{"compound": "bare NiSi(010), in the setting Pnma, whose b is the shortest axis", "system": "surface Ni atom (bonded to 4 Si, and to Cl and Mo of the adsorbate; 0.4 Å above the adsorbate-free surface's top heavy atom) beside intact adsorbed MoO2Cl2, coverage 0.89 per nm²", "method": "r2SCAN on r2SCAN+rVV10 geometries", "remark": "the thin slab distorts; the surface is metastable, as it has a lower form", "ground-state q_Bader(Ni) [e]": -0.40, "Bader atomic charge q(Ni) in the core-hole final state, hole charge counted [e]": -0.01}
{"compound": "pristine NiAl(110)", "system": "surface Ni atom (bonded to 6 Al and 4 Ni, and to 2 C of the adsorbate; 0.1 Å above the adsorbate-free surface's top heavy atom; one of 2 alike) beside intact adsorbed C2H2, areal coverage of 1.08 per square nanometer", "method": "r2SCAN on r2SCAN+rVV10 geometries", "ground-state q_Bader(Ni) [e]": -0.94, "Bader atomic charge q(Ni) in the core-hole final state, hole charge counted [e]": -0.33}